Ca3PdPt2Sr in R3m, #160; LDA (remark: doubtful: it includes the strain energy of another functional's geometry); enthalpy of mixing ΔH_mix from the R-3m end members Ca4Pt2Pd and Sr4Pt2Pd: 1.571 meV per atom